Calculated properties

| crystal | symmetry | system | functional | calculated electronic band gap [eV] |
|---|---|---|---|---|
| Al4PAs2Sb | R3m | under 6 GPa pressure | HSE | 0.77 |
| InAl2N3 | I-4m2 | -0.5% (001) biaxial strain | vdW-DF-cx | 1.90 |
| C2H6Zn | P21/c | under 2 GPa pressure | DSH | 6.78 |
| PbCd4Se5 | I-4 | - | HSEsol | 2.03 |